Computed values

With r2SCAN, we obtain for W substituting for Co at the coincidence interface of Si-terminated CoSi₂(111) with Ru(0001) (A = 0.86 nm² per solute, coincidence lattice of 7:13 surface meshes, azimuthal rotation 5.2°, Ru strained by 2% and 2%) (remark: not checked against measurements; an idealized interface, with no sites tried inside the Ru; the conductor would break within itself first) a free-surface segregation energy from its most stable form, off the lattice sites beside an empty Co site, in bulk CoSi2 (negative if bound) (solute on the CoSi2 fracture surface) of -0.82 eV.